formula & symmetry & case & functional & density of states within about 0.4 eV of the Fermi level [states/eV per atom] \\
\hline
Mg₂LuB₆ & Cmmm, no. 65 & - & revPBE & 0.189 \\
IrAl & P3m1, no. 156 & neutral point defect V_Ir (site 1 of 4), 32-atom simulation cell, -3% equibiaxial strain parallel to (0001) & BLYP & 0.517 \\